First-principles data

1. tetragonal ordered Sn₀.₇₅Ge₀.₂₅O (space group I4mm, No. 107): SevenNet-l3i5 (machine-learned potential) (remark: doubtful: it includes the strain energy of another functional's geometry) enthalpy of mixing ΔH_mix from the P4/nmm end members SnO and GeO -0.471 meV atom⁻¹
2. (110) tetragonal FeCu surface (space group P4/mmm, No. 123), 5.2 Å thin film: DFT-PBE surface energy per unit area 2.14 J/m^2